Simulation summary

Cu8Hg4Sn4Te15I [Cm, monoclinic] was studied in r2SCAN, where its theoretical gap between filled and empty levels equals 0.000 eV.
Within SG4, a Sn_Sb center (site 2 of 5) in In2Ga4PSb5 [P3m1, trigonal] (x_Sn = 20%) is found to have a theoretical gap between filled and empty levels of 0.000 eV.
Bi substituting for Hg in K2HgSnSe4 [I-42m] (1 in 4) was studied in r2SCAN+D3(BJ) (remark: doubtful: a missing or small moment may come from starting with too little spin, or none), where its theoretical gap between filled and empty levels equals 0.000 eV.
A S_N center (next to 3 Al and 3 Y) in yttrium scandium aluminum nitride Y3Sc2Al2N7 [C2/m, monoclinic] (1 in every 21 substituted) was studied in PBEsol, where its theoretical gap between filled and empty levels equals 0.000 eV.
Within r2SCAN+rVV10, the copper indium sulfide CuInS2 [R3m, rhombohedral] is found to have a theoretical gap between filled and empty levels of 0.000 eV.
A Co_Zn center in ZnSiO3 ilmenite (1 in every 8 substituted) was studied in PBEsol, where its theoretical gap between filled and empty levels equals 0.524 eV.
Within r2SCAN, a P_S center in In2S2Se [I41md, tetragonal] (1 in every 16 substituted) is found to have a theoretical gap between filled and empty levels of 0.943 eV.
An Y_Hf center in manganese hafnium fluoride MnHfF6 [Fm-3m, cubic] (1 in every 4 substituted) was studied in r2SCAN50 (remark: doubtful: the cell's symmetry or starting geometry may have kept it from a lower structure), where its theoretical gap between filled and empty levels equals 0.000 eV.
An Ag_Si center (site 1 of 2) in 4H-SiC (1 in every 16 substituted) was studied in LDA, where its theoretical gap between filled and empty levels equals 0.000 eV.
A Ge_As center (4-fold site) in Ba3PAs [Cmmm, orthorhombic] (1 in every 6 substituted) was studied in SOGGA (remark: doubtful: the moment doesn't fit the electron count, so bands are partly filled on this k-mesh), where its theoretical gap between filled and empty levels equals 0.000 eV.
A P_S center in cesium lithium iron sulfide CsLiFeS2 [Cmme, orthorhombic] (1 in every 12 substituted) was studied in PBEsol (remark: doubtful: the moment doesn't fit the electron count, so bands are partly filled on this k-mesh), where its theoretical gap between filled and empty levels equals 0.000 eV.
Within LDA, Cd6S4SeTe [P3m1, trigonal] is found to have a theoretical gap between filled and empty levels of 0.000 eV.
Within PBEsol, a P_N center (site 2 of 2) in Ti4AlN3 MAX phase (x_P = 16.7%) is found to have a theoretical gap between filled and empty levels of 0.000 eV.
Within LDA, Si11C [Pmm2, orthorhombic] is found to have a theoretical gap between filled and empty levels of 0.000 eV.
Within r2SCAN, a Se_Sb center (13-fold site) in titanium iron antimonide Ti2Fe3Sb2 [R3m, rhombohedral] (1 in every 8 substituted) is found to have a theoretical gap between filled and empty levels of 0.000 eV.
Within HSE06, the magnesium vanadium oxide MgVO3 [Cmcm, orthorhombic] is found to have a theoretical gap between filled and empty levels of 4.102 eV and a largest spin moment on one atom of 0.784 μB.